[B3LYP-D4/C-PCM with no outer waters] aqueous [BiF5]²⁻, distorted square pyramidal, singlet: highest harmonic wavenumber = 430 cm-1
[B3LYP-D4/C-PCM with no outer waters] [ReO3Cl(H2O)2](aq), dist. oct., spin mult. 1: highest harmonic wavenumber = 3798 cm-1
[B3LYP-D4/C-PCM with no outer waters] Y(HO2)2(H2O)5⁺ (aq), distorted tricapped trigonal prismatic, singlet, ligand bound by 2 O and 2 OH, protonated at coordinated O ×2; ligand, in any protonation state: peroxide: highest harmonic wavenumber = 3842 cm-1
[B3LYP-D4/C-PCM with no outer waters] aqueous [MoCl5(H2O)], octahedral, doublet: highest harmonic wavenumber = 3779 cm-1